Simulation summary

When N substituting for C (site 2 of 7) in Sn2Si6C7Ge (Cm) (1 in 14) is calculated with r²SCAN, the ΔE_sub is -0.02 eV. When a bismuth atom occupying a mercury lattice site (BiHg) in AgCuHgSiSe4 (I-4) (1 out of 4) is calculated with r²SCAN, the ΔE_sub is 0.79 eV.